Pm-3m cesium bromide (110)/Pnma tin selenide (100), coincidence cell 2 by r²SCAN+rVV10 -> work of separation W_sep 0.281 J m-2, shortest distance across the interface 3.45 angstrom, interface dipole potential -0.633 eV
F-43m gallium arsenide (110)/F-43m boron nitride (110), coincidence cell 2 by r²SCAN+rVV10 -> work of separation W_sep 0.147 J m-2, shortest distance across the interface 2.15 angstrom, interface dipole potential -0.0224 eV
Fm-3m barium telluride (100)/Pm-3m cesium lead fluoride (100) by r²SCAN+rVV10 -> work of separation W_sep 0.578 J m-2, shortest distance across the interface 2.74 angstrom, interface dipole potential 2.10 eV
Fm-3m cadmium fluoride (111)/F-43m aluminum phosphide (111)B, coincidence cell 3 by r²SCAN+rVV10 -> work of separation W_sep 1.38 J m-2, shortest distance across the interface 1.79 angstrom, interface dipole potential -0.481 eV
P-3m1 GST (0001)/C222_1 Y3TaO7 (110) by r²SCAN+rVV10 -> work of separation W_sep 0.398 J m-2, shortest distance across the interface 2.80 angstrom, interface dipole potential -0.194 eV
Fm-3m scandium arsenide (100)/P-6m2 tantalum nitride (10-10) by r²SCAN+rVV10 -> work of separation W_sep 0.911 J m-2, shortest distance across the interface 1.95 angstrom, ΔΦ (film relative to the substrate) -1.13 eV
Fm-3m titanium nitride (100)/C2/m Ga4GeO8 (001), coincidence cell 2 by r²SCAN+rVV10 (remark: this method failed a lab check: work of separation) -> work of separation W_sep 1.67 J m-2
Fm-3m calcium fluoride (111)/P6_3/mmc indium monoselenide (0001), coincidence cell 2 by r²SCAN+rVV10 -> work of separation W_sep 0.213 J m-2, shortest distance across the interface 3.00 angstrom, interface dipole potential -0.0460 eV
Pm-3m potassium magnesium fluoride (110)/Fm-3m cesium fluoride (100), coincidence cell 2 by r²SCAN+rVV10 -> work of separation W_sep 0.394 J m-2, shortest distance across the interface 1.94 angstrom, interface dipole potential 1.67 eV
Fm-3m lithium chloride (100)/P2_1 HZO (001) [ferroelectric hafnia (100)] by r²SCAN+rVV10 -> work of separation W_sep 1.13 J m-2, shortest distance across the interface 1.87 angstrom, interface dipole potential -1.01 eV
P63mc AlN(11-20) on C2/c BiVO4(010) by r²SCAN+rVV10 -> work of separation W_sep 2.41 J m-2, shortest distance across the interface 1.80 angstrom, interface dipole potential -0.915 eV
C2/c Pd5B2 (100)/P6_3mc zinc oxide (11-20) by r²SCAN+rVV10 (remark: this method failed a lab check: work of separation) -> work of separation W_sep 1.67 J m-2
Pnma dicobalt silicide (100)/F-43m copper(I) iodide (110) by r²SCAN+rVV10 (remark: this method failed a lab check: work of separation) -> work of separation W_sep 1.61 J m-2
Fm-3m cobalt (110)/Fm-3m nickel (110), coincidence cell 3 by r²SCAN+rVV10 -> work of separation W_sep 5.99 J m-2, shortest distance across the interface 2.45 angstrom, ΔΦ (film relative to the substrate) 0.322 eV
Fm-3m Al(100) on P63mc PbI2(0001) by r²SCAN+rVV10 (remark: this method failed a lab check: work of separation) -> work of separation W_sep 0.241 J m-2
Pm-3m Fe4N(110) on P-4m2 CdZnTe2(100) [zincblende (110)] by r²SCAN+rVV10 (remark: this method failed a lab check: work of separation) -> work of separation W_sep 1.91 J m-2
P63/mmc Co(0001) on F-43m ZnS(111)B, fit 2 by r²SCAN+rVV10 (remark: this method failed a lab check: work of separation) -> work of separation W_sep 1.96 J m-2
NiTe2 bilayer by r²SCAN+rVV10 (remark: this method failed a lab check: work of separation) -> ideal work of separation 0.573 J m-2
P-3m1 CaI2(0001) on I4/m Ga2Te5(100) by r²SCAN+rVV10 -> work of separation W_sep 0.129 J m-2, shortest distance across the interface 3.90 angstrom, interface dipole potential -0.0928 eV
Fm-3m Au(100) on Fm-3m RbF(100) by r²SCAN+rVV10 (remark: this method failed a lab check: work of separation) -> work of separation W_sep 0.355 J m-2
strontium orthotitanate (001) (K2NiF4 type)/gold (001) interface by r²SCAN+rVV10 (remark: this method failed a lab check: a work of adhesion's change between two substrates) -> work of separation W_sep 0.890 J m-2, work of adhesion (lesser of the work of separation and twice the metal surface energy) 0.888 J m-2, wetting angle θ 111 degrees
W(110) on Hf-ended SrHfO3(101) (orthorhombic perovskite structure) by r²SCAN+rVV10 (remark: this method failed a lab check: a work of adhesion's change between two substrates) -> work of separation W_sep 1.93 J m-2, work of adhesion (lesser of the work of separation and twice the metal surface energy) 1.93 J m-2, wetting angle θ 120 degrees
P6_3/mmc copper scandium oxide (10-10)/P-3m1 hafnium disulfide (0001) by r²SCAN+rVV10 -> work of separation W_sep 0.331 J m-2, shortest distance across the interface 2.92 angstrom, interface dipole potential -0.131 eV
P4_2/mnm tin dioxide (100)/Fm-3m barium telluride (100) by r²SCAN+rVV10 -> work of separation W_sep 0.973 J m-2, shortest distance across the interface 2.47 angstrom, interface dipole potential 2.41 eV